DFT results

ordered In$_{1.5}$Ga$_{0.5}$O$_3$ (R3, no. 146) / DFT-PBEsol / average electron effective mass 0.16 mₑ
θ-Al$_2$O$_3$ (C2/m, no. 12) / BLYP+D3(BJ) / average electron effective mass 0.41 mₑ
ordered PbSe$_{0.4}$Te$_{0.6}$ (C2/m, no. 12), biaxially strained by +1% in the (001) plane / DFT (r2SCAN) / average electron effective mass 0.16 mₑ
ordered Mg$_{0.5}$Zn$_{0.5}$S$_{0.5}$Se$_{0.5}$ (Pmm2, no. 25), -1% axial strain in the [001] direction / GLLB-SC / average electron effective mass 0.22 mₑ
Sb2Se3 (Pnma), +0.75% uniaxial strain along [010] / DFT (LDA) (remark: doubtful) / average electron effective mass 0.17 mₑ [measured: unstrained Sb2Se3 (Pnma): electron mass = 2.2 m_e]
SrSnTi2O6 (P4/mmm) / PBE+U (remark: doubtful) / average electron effective mass 0.68 mₑ
GaIn$_5$P$_6$ (P3m1, no. 156), under uniaxial strain of +1.5% in the [0001] direction, other dimensions fixed / SCAN / average electron effective mass 0.08 mₑ
ordered ZnSi$_{0.25}$Ge$_{0.75}$N$_2$ (P1, no. 1), -2.4% axial strain in the [010] direction / DFT-PBE / average electron effective mass 0.22 mₑ
ordered Mg$_{0.25}$Cd$_{0.125}$Zn$_{0.625}$O (Cm, no. 8), biaxially strained by -1% in the (001) plane / DFT-PBEsol / average electron effective mass 0.18 mₑ
Ga$_3$SbN$_4$ (Cm, no. 8) / r²SCAN+rVV10 / average electron effective mass 0.35 mₑ
Pb$_2$SbNbO$_6$ (Amm2, no. 38), under biaxial strain of +2.4% in the (001) plane, other dimensions fixed / DFT-PBE / average electron effective mass 0.55 mₑ
Mo2S3Se, sheet, -1.5% uniaxial strain along a shortest lattice vector / SCAN / average electron effective mass 0.47 mₑ